Relaxed structures from a DFT study of C on O's site next to interstitial Li in Ga2O3 (C2/m); on the O site with 4 Ga at a mean 2.01 Å

They can include metastable forms, forms that only their symmetry keeps from distorting, and reference structures, such as a clean host or a free molecule. Many lattices were held, and may come from another functional. Learned potentials proposed many of the starting structures, and made any amorphous part.

A supercell with the defect (1 C, 68 Ga, 1 Li and 101 O atoms, net moment 1 μB), relaxed in HSE06:
171
Lattice="-3.3507 -4.5598 -11.2842 -1.3888 -12.1593 5.641 -10.8679 6.0797 -5.6454" pbc="T T T"
Ga -13.516 1.529 -15.253
O -12.996 -4.587 -13.51
O -13.033 -1.517 -13.501
O -13.01 1.548 -13.495
Ga -10.162 -3.052 -12.957
Ga -10.165 -0.013 -12.951
O -9.185 -4.577 -12.667
O -9.182 -1.532 -12.656
Ga -13.335 -3.058 -12.356
Ga -13.395 -6.088 -12.349
Ga -13.34 0.018 -12.342
O -11.515 -6.093 -11.659
O -11.503 -3.035 -11.658
O -5.391 -4.568 -11.646
O -11.498 0.003 -11.645
O -13.578 -7.608 -10.926
O -7.449 -6.094 -10.911
O -13.551 -4.581 -10.928
O -7.439 -3.048 -10.921
O -13.553 -1.513 -10.933
Ga -11.707 -7.607 -10.253
Ga -5.523 -6.069 -10.252
Ga -11.716 -10.662 -10.235
Ga -11.707 -4.553 -10.241
Ga -5.555 -3.032 -10.232
Ga -11.684 -1.513 -10.234
Ga -11.694 1.526 -10.226
O -9.802 -7.607 -9.972
O -9.811 -4.506 -9.966
O -3.617 -6.072 -9.921
O -9.777 -1.51 -9.914
O -9.801 1.503 -9.896
Ga -8.874 -9.168 -9.704
Ga -8.885 -6.04 -9.711
Ga -8.783 -3.021 -9.633
Ga -8.778 0.004 -9.632
O -12.042 -12.181 -9.074
O -12.016 -9.126 -9.086
O -5.76 -7.598 -9.067
O -12.016 -6.082 -9.086
O -5.879 -4.566 -9.079
O -12.045 -3.031 -9.082
O -5.889 -1.504 -9.088
O -12.045 0 -9.077
O -12.03 3.049 -9.076
Li -7.335 -7.576 -8.23
O -8.337 -12.162 -7.855
O -8.388 -9.121 -7.936
O -8.414 -6.069 -7.94
O -8.329 -3.04 -7.863
O -8.319 -0.001 -7.858
Ga -5.437 -13.677 -7.305
Ga -5.417 -10.641 -7.306
Ga -11.582 -9.134 -7.307
Ga -11.588 -6.067 -7.308
Ga -5.424 -4.567 -7.302
Ga -11.577 -3.032 -7.309
Ga -5.431 -1.513 -7.316
Ga -11.566 0.001 -7.311
Ga -11.566 3.039 -7.307
Ga -5.24 -7.609 -7.203
O -4.433 -12.167 -7.026
O -10.583 -10.646 -7.034
O -4.33 -9.184 -7.044
O -10.616 -7.597 -7.002
O -4.344 -6.028 -7.036
O -10.591 -4.552 -7.027
O -4.445 -3.036 -7.023
O -10.58 -1.518 -7.024
O -10.58 1.518 -7.021
O -10.583 4.559 -7.016
Ga -8.659 -13.677 -6.69
Ga -8.664 -10.625 -6.712
Ga -8.672 -4.57 -6.724
Ga -2.535 -3.031 -6.686
Ga -8.665 -1.523 -6.7
Ga -8.666 1.511 -6.689
Ga -8.794 -7.598 -6.488
C -6.829 -7.676 -6.119
O -6.776 -13.684 -6.009
O -6.781 -10.665 -6.046
O -12.907 -9.111 -5.999
O -12.912 -6.075 -5.999
O -6.788 -4.585 -6.029
O -6.772 -1.529 -6.021
O -6.77 1.515 -6.019
O -8.831 -12.167 -5.286
O -8.922 -9.19 -5.275
O -2.691 -4.546 -5.273
O -8.83 -3.039 -5.296
O -2.708 -1.516 -5.279
O -8.821 -0.008 -5.295
O -8.828 3.029 -5.284
O -8.896 -6.015 -5.248
Ga -6.94 -12.132 -4.613
Ga -6.897 -9.049 -4.602
Ga -13.078 -7.594 -4.599
Ga -6.943 -3.048 -4.618
Ga -6.934 -0.008 -4.614
Ga -6.944 3.028 -4.598
Ga -6.966 -6.098 -4.55
O -5.034 -15.198 -4.267
O -5.024 -12.153 -4.278
O -11.171 -7.597 -4.26
O -5.027 -6.089 -4.266
O -11.188 -4.538 -4.261
O -5.031 -3.052 -4.283
O -11.154 -1.517 -4.276
O -5.028 -0.012 -4.276
O -11.128 1.512 -4.286
O -4.977 -9.128 -4.224
Ga -4.052 -13.676 -3.979
Ga -4.014 -10.649 -3.972
Ga -10.212 -9.137 -3.956
Ga -4.011 -7.598 -3.976
Ga -4.04 -4.567 -3.982
Ga -10.165 -3.037 -3.993
Ga -4.046 -1.533 -3.979
Ga -10.149 -0.008 -3.985
Ga -10.158 3.041 -3.984
Ga -10.223 -6.06 -3.945
O -7.258 -10.598 -3.466
O -7.28 -1.53 -3.459
O -7.337 -7.577 -3.363
O -7.282 -4.558 -3.445
O -7.277 1.505 -3.445
O -3.583 -13.671 -2.207
O -3.562 -10.644 -2.194
O -9.73 -9.127 -2.197
O -3.57 -7.588 -2.196
O -9.733 -6.082 -2.191
O -3.582 -4.556 -2.206
O -9.707 -3.052 -2.217
O -3.584 -1.526 -2.206
O -3.586 1.514 -2.205
Ga -6.824 -10.623 -1.686
Ga -6.836 -4.557 -1.669
Ga -6.839 -1.527 -1.685
Ga -6.822 -7.588 -1.618
O -5.84 -12.147 -1.385
O -5.831 -9.112 -1.358
O -5.831 -6.063 -1.362
O -11.973 -4.56 -1.373
O -5.84 -3.04 -1.391
Ga -3.922 -9.114 -1.052
Ga -3.924 -0.006 -1.052
Ga -3.932 -12.155 -1.043
Ga -10.062 -7.61 -1.043
Ga -3.92 -6.073 -1.047
Ga -10.062 -4.561 -1.047
Ga -3.931 -3.041 -1.046
O -2.042 -9.109 -0.358
O -2.034 -6.068 -0.361
O -8.175 -4.57 -0.374
O -2.037 -3.039 -0.363
O -8.182 -7.612 -0.35
O -4.095 -10.637 0.366
O -4.089 -7.589 0.366
O -10.227 -6.08 0.365
O -4.095 -4.544 0.374
Ga -2.168 -4.566 1.033
Ga -2.22 -10.628 1.052
Ga -2.201 -7.594 1.053
O -6.46 -6.138 1.329
O -6.424 -9.136 1.373
Ga -5.434 -10.652 1.662
Ga -5.429 -7.624 1.658
O -2.55 -12.155 2.209
O -2.562 -9.107 2.21
O -2.525 -6.067 2.203
Ga -2.089 -12.16 3.981
